According to harmonic transition-state theory on RPBE//rev-vdW-DF2, the reaction Ir(CH2CHCH2)3* → Ir(CH2CHCH2)2(CH2CHCH)* + H* on Ir(211) precovered with 7.7 NH per nm² (1.82 nm² cell) (remark: the layer rearranges into a higher form than its reference, and a lower one may exist; may be too fast, as any rise to the separated fragments isn't counted) has a log10 of the reaction probability per collision from the gas (300 °C, if the layer doesn't block it) of -26.2.
At the harmonic transition-state theory on RPBE//rev-vdW-DF2 level, the reaction Rh(C2H4)2(acac)* → Rh(C2H4)2* + acac* on Rh(211) precovered with 4.5 Si per nm² (1.78 nm² cell, acac: acetylacetonate) (remark: may be too fast, as any rise to the separated fragments isn't counted) shows a log10 of the forward rate constant in s⁻¹ (200 °C) of 12.8, a log10 of the forward rate constant in s⁻¹ (300 °C) of 13.1, a log10 of the forward rate constant in s⁻¹ (400 °C) of 13.1 and a log10 of the reaction probability per collision from the gas (300 °C) of -8.9.
According to PBE0-D3(BJ)//ωB97X-D3(BJ), the gas-phase abstraction Si(CH3)3(N(CH3)2) + Cl → Si(CH2)(CH3)2(N(CH3)2) + HCl has a reaction enthalpy at 298 K of -12.8 kJ/mol.
According to RPBE, Mo at the Σ3 (112)[1-10] symmetric tilt grain boundary (coherent twin) in bcc W (1.36 solute atoms per nm²) (remark: the same calculation in r2SCAN missed its lab check) has a segregation energy from its most stable site in bulk W (negative if bound) (most stable site) of -0.04 eV.
At the HSE06 hybrid DFT level, the C_N–N_O pair in sinoite (disilicon dinitride oxide) (charge +1, spin 1/2, about C1 symmetry, nucleus: Si with 1 O at 1.64 Å, 2 N at 1.70 to 1.71 Å and 1 C at 2.02 Å, 3.15 Å from the atom with the most spin) shows a net spin on the atom (in its Voronoi cell) of 0.056 electrons, a net s spin on the atom (in its PAW sphere) of 0.008 electrons, a net p spin on the atom (in its PAW sphere) of 0.025 electrons and a net d spin on the atom (in its PAW sphere) of 0.009 electrons.
According to PBEsol on HSE06 geometries, Os_Zn in wurtzite zinc monoxide (space group P6_3mc) (charge +1, spin 3/2, about Cs symmetry, nucleus: Zn with 4 O at 1.95 to 1.97 Å, 3.53 Å from the atom with the most spin, mean of 2 alike) (remark: the ground state is unsure; the isotropic part lacks core polarization) has an isotropic ⁶⁷Zn hyperfine coupling a of 5.89 MHz and an axial ⁶⁷Zn hyperfine coupling b (A∥ = a + 2b) of 0.31 MHz.
At the r2SCAN meta-GGA level, an O atom (bonded to 1 In and 2 Ga; 3.55 Å from the defect) at an O vacancy (charge 0; the missing O was bonded to 1 In, 1 Ga and 1 Zn; nearest metals Ga at 1.5 Å, In at 1.8 Å, Zn at 2.5 Å, Ga at 3.3 Å and Ga at 3.5 Å) in amorphous mixed oxide of indium, gallium and zinc in the atomic proportions 1:4:1 (remark: such values missed their lab check; a learned potential made the glass) shows a quadrupole coupling C_Q of ¹⁷O of 5.01 MHz and a field-gradient asymmetry η of 0.43.
According to RPBE on rescaled r²SCAN geometries, the Cu-Cu pair (Cu on Mo's site) in molybdenum (Mo) (space group Im-3m) (108-site supercell) (remark: the same calculation in r2SCAN missed its lab check on indium's pairs in Cu and Ag) has a binding energy (of the most stable configuration found, positive if they attract) of 0.191 eV.
According to ωB97M-V/SMD//B3LYP-D4, the reaction of aqueous HF2⁻ with Si(SiH3)3-Br (a cluster model of Si after halogen etching) that breaks the Si-Br bond (1 further explicit water, etchant at 1 mol/L, associative path) (remark: this method missed its lab check; rough, as its top isn't a saddle; with so few waters the barrier may be far off) has a Gibbs energy barrier at 25 °C (largest rise from the reactants or any minimum reached first) of 29.5 kJ/mol and a log10 of the Eyring rate per bond in s⁻¹ (25 °C, 1 mol/L of etchant) of 7.6.
According to B3LYP-D4/C-PCM, the second transition state in the aqueous oxidation of the In-As bond of In(OH)2(H2O)-AsH2 (a cluster model of InAs) by H2O2 (1 further explicit water, etchant at 1 mol/L, multistep oxidation; at this point: In-O forms) has a In-As distance (bond to the leaving group) of 2.686 Å, a magnitude of the imaginary frequency of 78 cm-1, a In-O distance (forming bond) of 3.173 Å and an angle between the forming bond and the bond to the leaving group of 71 degrees.
At the r²SCAN on HSE06 geometries level, the N_O–H_i pair in polar orthorhombic hafnium(IV) oxide (space group Pca2_1) (charge -1, spin 1/2, on the O site with 3 Hf at a mean 2.10 Å, about C1 symmetry, nucleus: Hf with 7 O at 2.06 to 2.26 Å, with the most spin) (remark: hardly checked against measurements for such a metal; this charge is never the stable one; the electron may be partly the host's own; the orbital term is left out, and may be large; the isotropic part lacks core polarization) shows an isotropic ¹⁷⁷Hf hyperfine coupling a of -7.60 MHz and an axial ¹⁷⁷Hf hyperfine coupling b (A∥ = a + 2b) of 7.91 MHz.
At the rev-vdW-DF2 level, Pb substitutional at the Se site of freestanding single-layer 2H-MoSe2 (remark: such values missed their lab check) shows a transition level above valence band (-1/-2) of 1.94 eV, a transition level below conduction band (-1/-2) of -0.45 eV and a transition level relative to the vacuum level (-1/-2) of -3.59 eV.
According to ωB97M-V/SMD//B3LYP-D4 with 12 explicit outer waters, the binding of C3H2O4²⁻ to [Mn(H2O)6]³⁺ in water to give [Mn(C3H2O4)(H2O)4]⁺ and 2 H2O (ligand, in any protonation state: malonate) (remark: this method missed its lab check; the method's mean absolute error on like measurements is 2.5 log units; a structure keeps a stray imaginary mode) has a log10 of the binding constant at 25 °C of 13.8 and a standard Gibbs energy of reaction at 25 °C of -79.0 kJ/mol.
At the r2SCAN meta-GGA level, an In atom (bonded to 5 O; to 6 O without the defect; 2.48 Å from the defect) at an O vacancy (charge 0; the missing O was bonded to 4 In; nearest metals In at 1.7 Å, In at 2.0 Å, In at 2.5 Å, In at 2.9 Å and Zn at 3.7 Å) in amorphous mixed oxide of indium, gallium and zinc in the atomic proportions 10:1:1 (remark: such values missed their lab check, which had only other elements; a learned potential made the glass) shows a quadrupole coupling C_Q of ¹¹⁵In of 315 MHz and a field-gradient asymmetry η of 0.50.
At the LAK on r²SCAN geometries level, an O atom (bonded to 1 In, 1 Ga and 1 Zn at 1.91 to 2.13 Å) in amorphous In-Ga-Zn oxide (In:Ga:Zn = 2:3:1) (defect-free, quenched sample 3) (remark: such values missed their lab check; a learned potential made the glass) shows a quadrupole coupling C_Q of ¹⁷O of 4.00 MHz.
According to r²SCAN+rVV10, the etch step (*Ge)(*Si)(*SiH)GeH + H2O(g) → (*Ge)(*Si)GeH(OH) + *SiH2 (H2O breaking the Ge-Si dimer bond) on Si0.5Ge0.5(100)-(2×1), with one H on each dimer atom (at the Ge that starts bonded to H at 1.54, Si at 2.40, Si at 2.46 and Ge at 2.44 Å, whose 2.46 Å bond breaks, 1.22 nm² cell) (remark: one random arrangement of the alloy) has a length of the new Ge-O bond in the product of 1.81 Å and a length of the new Si-H bond in the product of 1.48 Å.